## hexagonal hafnium chromium aluminum germanide Hf₃CrAl₃Ge₂ (P-62m)
r2SCAN results
ρλ along the worst axis: 26.2 ×10⁻¹⁶ Ω m²

## orthorhombic intermetallic Ce₂GdPt₃Pb₃ (Amm2)
r2SCAN results
ρλ along the worst axis: 62.8 ×10⁻¹⁶ Ω m²
charge-current spin polarization P_j: -1 %

## tetragonal intermetallic MoNi₂Ir (I-4m2)
r2SCAN results
ρλ along the worst axis: 8.88 ×10⁻¹⁶ Ω m²

## monoclinic intermetallic Zr₂Ti₃Bi₂ (C2/m)
r2SCAN results
ρλ along the worst axis: 64.3 ×10⁻¹⁶ Ω m²

## BaSrPt2Sn4 (Amm2)
r2SCAN results
ρλ along the worst axis: 27.3 ×10⁻¹⁶ Ω m²

## orthorhombic zirconium iron silicide ZrFe₄Si₂ (Pnnm)
r2SCAN results
ρλ along the worst axis: 18.3 ×10⁻¹⁶ Ω m²
charge-current spin polarization P_j: 39 %

## orthorhombic intermetallic ScRhGa₂ (Cmcm)
r2SCAN results
ρλ along the worst axis: 12.8 ×10⁻¹⁶ Ω m²

## tetragonal Ti₂CoNiPt₂Al₂ (P-4m2)
r2SCAN results
ρλ along the worst axis: 21.3 ×10⁻¹⁶ Ω m²

## MoAl4 (Cm)
r2SCAN results
ρλ along the worst axis: 71.3 ×10⁻¹⁶ Ω m²

## monoclinic Pd₂Te₂Se (P2₁/m)
r2SCAN results
ρλ along the worst axis: 23.1 ×10⁻¹⁶ Ω m²

## hexagonal Er₅Si₃C (P6₃/mcm)
r2SCAN results
ρλ along the worst axis: 54.4 ×10⁻¹⁶ Ω m²

## monoclinic lanthanum platinum germanide La₃Pt₈Ge₃ (C2/m)
r2SCAN results
ρλ along the worst axis: 33.1 ×10⁻¹⁶ Ω m²

## HfNiRh2 (P4/mmm)
r2SCAN results
ρλ along the worst axis: 11.5 ×10⁻¹⁶ Ω m²
charge-current spin polarization P_j: -21 %

## orthorhombic intermetallic LaCu₃ (Pmmn)
r2SCAN results
ρλ along the worst axis: 31.4 ×10⁻¹⁶ Ω m²

## Zr4CuAl2 (I4mm)
r2SCAN results
ρλ along the worst axis: 37.7 ×10⁻¹⁶ Ω m²

## hexagonal intermetallic Sc₃RuGa₃Sn₂ (P-62m)
r2SCAN results
ρλ along the worst axis: 57.3 ×10⁻¹⁶ Ω m²